Simulation summary

| compound | case | functional | remark | thermochemical onset at 0 K [eV] |
|---|---|---|---|---|
| gas-phase dissociative electron attachment e⁻ + ZnEtF → ZnF⁻ + C2H5 | - | ωB97M-V//ωB97X-D3(BJ) | not checked against measurements | 1.04 |
| the gas-phase dissociative ionization e⁻ + SnH2Me2 → SnH2Me⁺ + CH3 + 2 e⁻ | - | CCSD(T)//ωB97X-D3(BJ) | not checked against measurements | 10.09 |
| reaction TaO(NH2)2(g) + e⁻ → Ta(NH2)2(g) + O⁻(g) | - | ωB97M-V//ωB97X-D3(BJ) | not checked against measurements | 6.62 |
| gas-phase dissociative electron attachment e⁻ + BMe2(OSiH3) → BMe2⁻ + SiH3O | - | ωB97M-V//ωB97X-D3(BJ) | not checked against measurements | 6.39 |
| the gas-phase dissociative electron attachment e⁻ + SeH(NEtMe) → SeH⁻ + NEtMe | - | CCSD(T)//ωB97X-D3(BJ) | not checked against measurements | -0.08 |
| the gas-phase ion-pair formation e⁻ + TeH(OMe) → Te(OMe)⁺ + H⁻ + e⁻ | - | B2GP-PLYP-D3(BJ)//ωB97X-D3(BJ) | not checked against measurements | 10.24 |
| gas-phase dissociative ionization e⁻ + CH2=C=O → CHCO⁺ + H + 2 e⁻ | parent molecule: ketene | B2GP-PLYP-D3(BJ)//ωB97X-D3(BJ) | this method's mean absolute error is over its lab check's limit | 14.34 |
| the gas-phase dissociative electron attachment e⁻ + InMe2(O2CH) → InMe(O2CH)⁻ + CH3 | - | PBE0-D3(BJ)//ωB97X-D3(BJ) | not checked against measurements | 0.86 |
| the gas-phase ion-pair formation e⁻ + AsFBr2 → AsBr2⁺ + F⁻ + e⁻ | - | ωB97M-V//ωB97X-D3(BJ) | not checked against measurements | 9.49 |
| fragmentation of an isolated SiCl(NH2)2 molecule into SiCl(NH2)⁻ and NH2 upon electron attachment | - | r2SCAN-D4//ωB97X-D3(BJ) | not checked against measurements | 2.30 |
| the gas-phase dissociative ionization e⁻ + GeHBr → GeBr⁺ + H + 2 e⁻ | - | ωB97M-V//ωB97X-D3(BJ) | not checked against measurements | 10.01 |
| gas-phase dissociative ionization e⁻ + InH2(NHtBu) → InH(NHtBu)⁺ + H + 2 e⁻ | - | B2GP-PLYP-D3(BJ)//ωB97X-D3(BJ) | not checked against measurements | 9.12 |